Computed values

With LAK on r²SCAN geometries, we obtain for a Zn atom (neighbours O at 1.95, 1.96, 2.05 and 2.18 Å; H at 1.83 Å; nearest metal Zn at 2.76 Å; 1.83 Å from the defect) at an O vacancy with one H 4.6 Å away (charge -1; as H on metal; the missing O was bonded to 3 In and 1 Zn; the metals nearest to the vacant site are In at 1.7 Å, In at 2.3 Å, In at 2.5 Å, In at 2.5 Å and Zn at 3.5 Å) in non-crystalline In-Zn oxide of metal composition In:Zn = 1:1 (remark: such values missed their lab check; a learned potential made the glass; it may ionize in a larger cell; metals trap two of the electrons, and in HSE06 such forms are almost never as stable as charge +1) a quadrupole coupling C_Q of ⁶⁷Zn of -11.5 MHz and a field-gradient asymmetry η of 0.81.
Calculations on CH2C(CH2)NCH adsorbed on Ni/Si-terminated NiSi(010) (axes b < a < c) with optB88-vdW//rev-vdW-DF2 (remark: the same calculation in rev-vdW-DF2 missed its lab check) yield a formation energy (against CH4(g), NH3(g) and H2(g)) of 3.58 eV.
With optB88-vdW//rev-vdW-DF2, we obtain for Zn(C2H5)2 adsorbed on Mo(110) with a precoverage of 3.6 C2H5 nm⁻² (1.12 nm² of surface per periodic cell) (remark: the same calculation in rev-vdW-DF2 missed its lab check on clean surfaces; the layer rearranges into a higher form than its reference, and a lower one may exist; an adsorbed state may be short-lived; it may split as it lands) a change in adsorption energy from the clean surface (positive if weaker) of 0.22 eV.
Calculations on perovskite-phase BaZrO3 with 2 neodymium substituted for barium and 1 barium vacancy for every 8 formula units (Pmm2 symmetry, lowest in energy of the configurations tested, relaxed at zero stress) with r²SCAN+rVV10 (remark: not checked against measurements) yield an effective coordination number of Ba of 10.6, a largest displacement of Ba from its ideal site of 0.14 Å, a mean bond length of Zr of 2.098 Å, a shortest bond of Zr of 2.048 Å, an effective coordination number of Zr of 5.9 and a largest displacement of Zr from its ideal site of 0.08 Å.
Calculations on an O atom (bonded to 2 Ga and 1 Zn; 3.05 Å from the defect) at an O vacancy holding one H (charge +1; as H on metal; the missing O was bonded to 3 Ga; nearest metals Ga at 1.9 Å, Ga at 2.4 Å, Ga at 2.8 Å, Zn at 2.9 Å and Zn at 3.4 Å) in non-crystalline Ga-Zn oxide of metal composition Ga:Zn = 1:1 with DFT (r2SCAN) (remark: not checked against measurements; a learned potential made the glass; without the cell's charged background, about 0.2 eV higher per unit of positive charge; with the core hole its sign may differ) yield an initial-state O 1s binding-energy shift (relative to its element's mean in the defect-free film) of 0.43 eV and an initial-state O 1s binding-energy shift (relative to the same atom without the defect) of 0.23 eV.
Calculations on a N monovacancy paired with a Zr dopant on an Al site (V_N–Zr_Al) in wurtzite AlN (P6_3mc, no. 186) (charge -2, atom: N with 3 Al at 1.85 to 1.88 Å and 1 Zr at 2.22 Å, 2.2 Å from the defect) with r²SCAN ΔSCF (remark: such values missed their lab check) yield a core-level N 1s binding-energy shift (relative to the perfect crystal) of -1.41 eV, an initial-state part of the N 1s shift (relative to the perfect crystal) of -1.14 eV and a final-state (screening) part of the N 1s shift (relative to the perfect crystal) of -0.27 eV.
Calculations on O transfer from adsorbed HCOOH to the surface, leaving adsorbed CHOH, on Rh(211) already bearing 1.7 MeCp ligands per square nanometer (1.78 nm² of surface per periodic cell) with harmonic transition-state theory on r²SCAN+rVV10//rev-vdW-DF2 (remark: the same calculation in rev-vdW-DF2 missed its lab check on clean surfaces' barriers; the layer has a lower arrangement that the search missed; the slab's lower magnetic state isn't used) yield a log10 of the forward rate constant in s⁻¹ (200 °C) of 2.9, a log10 of the forward rate constant in s⁻¹ (300 °C) of 4.5, a log10 of the forward rate constant in s⁻¹ (400 °C) of 5.6 and a log10 of the backward rate constant in s⁻¹ (300 °C, per site at unit coverages) of 2.5.
With LAK ΔSCF on r²SCAN geometries, we obtain for an In atom (with a share of the trapped electrons; neighbours O at 2.27, 2.29, 2.31 and 2.42 Å; nearest metal Ga at 2.85 Å; 1.67 Å from the defect) at an O vacancy holding one H (charge -1; as H on metal; the missing O was bonded to 1 In, 1 Ga and 1 Zn; nearest metals In at 1.7 Å, Ga at 1.8 Å, Ga at 2.7 Å, Ga at 3.1 Å and In at 3.7 Å) in amorphous multicomponent oxide with In, Ga and Zn cations in a mole ratio of 3:2:1 (remark: not checked against measurements; a learned potential made the glass; metals trap two of the electrons, and in HSE06 such forms are almost never as stable as charge +1; includes a lasting rearrangement of the glass; without the cell's charged background, about 0.2 eV higher per unit of positive charge) a core-level In 3d binding-energy shift (relative to its element's mean in the defect-free film) of -0.10 eV.
Calculations on a substitutional Hg dopant (Hg_Ge) in diamond-cubic Ge (minimum-energy configuration at every charge state) with hybrid DFT (HSE06) yield a relaxation volume (charge -1, Fermi level at the valence band top) of 10.9 Å³, a relaxation volume (charge -1, Fermi level at the conduction band bottom) of 2.8 Å³, a slope of the formation energy with tensile biaxial strain in the (001) plane (charge -1, Fermi level at the valence band top) of -64 meV/%, a slope of the formation energy with tensile strain under uniaxial stress along [110] (charge -1, Fermi level at the valence band top, minimum over orientations) of -57 meV/% and a slope of the formation energy with tensile strain under uniaxial stress along [110] (charge -1, Fermi level at the valence band top, maximum over orientations) of -6 meV/%.
Calculations on a surface Ti atom (bonded to 5 N, and to N of the adsorbate; 0.1 Å above the adsorbate-free surface's top heavy atom; one of 4 alike) beside the adsorbed product of the step Hf(NMe2)3* → Hf(NMe2)2* + NMe2* (earlier: Hf(NMe2)4 dissociates at its bond to NMe2) on bare TiN(100) (coverage 0.86 per nm²) with RPBE ΔSCF on r²SCAN+rVV10 geometries (remark: its lab check passed, but had no case like this; the program warned about the relaxation's electronic state; the product may have lower forms) yield a core-level Ti 2p3/2 binding-energy shift (relative to the substrate's own line) of 0.08 eV.
Calculations on a Zn atom (bonded to 4 O; 3.93 Å from the defect) at an O vacancy (charge 0; the missing O was bonded to 3 Ga; nearest metals Ga at 1.5 Å, Ga at 1.6 Å, Ga at 2.1 Å, Ga at 3.6 Å and Ga at 3.7 Å) in non-crystalline Ga-Zn oxide of metal composition Ga:Zn = 5:1 with LAK on r²SCAN geometries (remark: such values missed their lab check; a learned potential made the glass) yield a quadrupole coupling C_Q of ⁶⁷Zn of 44.4 MHz.
Calculations on the reaction Co(tmeda)Cl2* → Co(CH3N(CH2)CH2CH2N(CH3)CH3)Cl2* + H* on Si-terminated CoSi2(111) precovered with 5.4 CH3 per nm² (1.49 nm² cell, tmeda: tetramethylethylenediamine) with harmonic transition-state theory on optB88-vdW//rev-vdW-DF2 (remark: the same calculation in rev-vdW-DF2 missed its lab check on clean surfaces' barriers; the surface itself rearranges; may be too fast, as any rise to the separated fragments isn't counted) yield a log10 of the forward rate constant in s⁻¹ (200 °C) of -0.8, a log10 of the forward rate constant in s⁻¹ (300 °C) of 1.5 and a log10 of the forward rate constant in s⁻¹ (400 °C) of 3.2.
Calculations on a substitutional S dopant paired with a substitutional S dopant (S_Si–S_Si) in Si-I (spin magnetic moments of 1 and 0 μB in charge states +1 and 0, respectively) with DFT (r2SCAN) (remark: depends on the cell's size; such values missed their lab check) yield a relaxation energy (charge +1, from the geometry of charge 0) of 0.01 eV, a Huang Rhys factor (charge +1, from the geometry of charge 0) of 0.45, an effective phonon energy (charge +1, along the +1/0 configuration coordinate) of 26 meV, a relaxation energy (charge 0, from the geometry of charge +1) of 0.01 eV, a Huang Rhys factor (charge 0, from the geometry of charge +1) of 0.44 and an effective phonon energy (charge 0, along the +1/0 configuration coordinate) of 25 meV.
Calculations on Cr migration by the vacancy mechanism in NbN (P-6m2) (on Nb's site, paired with a vacancy of Nb) with PBEsol on r²SCAN geometries (remark: not checked against measurements) yield a solute-vacancy binding energy (positive if they attract) of -0.22 eV.
With DFT (r2SCAN), we obtain for the Rh_Cu-H_i pair in cubic Cu (Fm-3m, no. 225) (supercell with 108 lattice sites) a Rh-H distance (in the most stable configuration found) of 1.73 Å.
Calculations on the reaction Nb-O + H2S → Nb-SH + H-O of one molecule with one Nb-O bond in amorphous Nb2O5 network (for cleavage of one 3.39 Å bond selected for a low transition-state energy, where the attacked Nb has 5 O neighbors and the departing O has 2 Nb neighbors, with angles of 113° and 134° to the bond at that O) with PBE0-D3(BJ) on r²SCAN+rVV10 geometries (remark: barely checked against measurements; a learned potential made the glass; other bonds change too; probably about 0.2 eV too low, to judge by coupled cluster on molecules; the search is unsure in glasses with a metal; the attacked bond doesn't fully break; a higher saddle may lie on the way) yield an activation barrier (from the molecule's lowest state beside the bond) of 0.19 eV.
Calculations on an O atom (bonded to 2 In and 1 Ga; 3.04 Å from the defect) at an O vacancy (charge 0; the missing O was bonded to 3 In and 1 Ga; nearest metals Ga at 1.5 Å, In at 2.0 Å, In at 2.4 Å, In at 2.5 Å and Ga at 3.5 Å) in non-crystalline In-Ga oxide of metal composition In:Ga = 1:1 with DFT (r2SCAN) (remark: such values missed their lab check; a learned potential made the glass) yield a quadrupole coupling C_Q of ¹⁷O of 4.71 MHz and a field-gradient asymmetry η of 0.04.
With LAK on r²SCAN geometries, we obtain for an O atom (bonded to 4 Zn; 2.77 Å from the defect) at an O vacancy holding one H (charge -1; as H on metal; the missing O was bonded to 1 In and 2 Zn; nearest metals Zn at 1.2 Å, In at 1.8 Å, Zn at 2.0 Å, Zn at 3.2 Å and Zn at 3.3 Å) in amorphous In-Ga-Zn oxide (In:Ga:Zn = 2:1:3) (remark: such values missed their lab check; a learned potential made the glass; it may ionize in a larger cell; metals trap two of the electrons, and in HSE06 such forms are almost never as stable as charge +1) a quadrupole coupling C_Q of ¹⁷O of 2.00 MHz.
With DFT (r2SCAN), we obtain for an O atom (bonded to 2 In, 1 Ga and 1 Zn; 2.60 Å from the defect) at an O vacancy (charge +2; the missing O was bonded to 3 In and 1 Ga; nearest metals In at 2.2 Å, In at 2.3 Å, Ga at 2.4 Å, In at 2.5 Å and In at 3.3 Å) in amorphous multicomponent oxide with In, Ga and Zn cations in a mole ratio of 2:1:1 (remark: not checked against measurements; a learned potential made the glass; without the cell's charged background, about 0.2 eV higher per unit of positive charge; with the core hole its sign may differ) an initial-state O 1s binding-energy shift (relative to its element's mean in the defect-free film) of 0.47 eV and an initial-state O 1s binding-energy shift (relative to the same atom without the defect) of 0.50 eV.
With optB88-vdW//rev-vdW-DF2, we obtain for the reaction Pt(CH3)2(CO)2* + O* → Pt(CH2)(CH3)(CO)2* + OH* on the Pt(111) surface (remark: this method puts whole depositions too far uphill; a bond is so stretched that an adsorbate may be little more than its pieces; a ligand is bound by another atom than usual) a reaction energy (each species adsorbed separately) of -0.16 eV.
Calculations on N2H4 on clean Ta(110) (molecularly adsorbed at 0.81 per nm²) with RPBE yield a shortest bond from adsorbate N to surface Ta of 2.40 Å.
With DFT (LDA), we obtain for layered hexagonal GaN alloyed with Mg and Zr (16.7% and 16.7% of the cation sublattice, respectively), flat layers imposed (+2% biaxial strain relative to the wurtzite phase's (0001) plane, one Ga32Mg8Zr8N48 SQS cell) (remark: not checked against measurements) a lattice constant a of 3.326 Å and a lattice constant c of 4.699 Å.
With RPBE//r²SCAN+rVV10, we obtain for the etch step (*N)2(*NH)Ge(NH2) + HCl(g) → (*N)2(*NH)GeCl + NH3(g) (HCl replacing NH2; Ge in place of the reacting Si atom) on β-Si3N4(0001) with 6.0 NH2 and 6.0 NH per nm² (1.50 nm² cell) (remark: r2SCAN+rVV10 missed its lab check on barriers; a higher saddle may lie on the way; a proton is already shared or passed in the adsorbed state; the saddle covers only a later part of the step) an activation barrier (from the start of the path) of 1.30 eV and an overall barrier (largest rise from any state to a later one, desorption included) of 1.30 eV.
With rev-vdW-DF2, we obtain for an adsorbed Zn monomer on ML 1T-SnS2 (remark: the same calculation in r2SCAN+rVV10 missed its lab check on barriers) a hopping diffusion barrier in the easiest direction of 0.838 eV.